First-principles data

According to r2SCAN+rVV10, the reaction Si-H* + ZnEt2 → Si-ZnEt* + C2H6 (ligand exchange on a hydrogen-ended surface) on 4H-SiC(0001) with every top-layer Si capped by one H (cell area 0.98 nm²) (remark: on the hexagonally stacked one of this polytype's two terraces) has a length of the new Zn-Si bond in the product of 2.36 Å.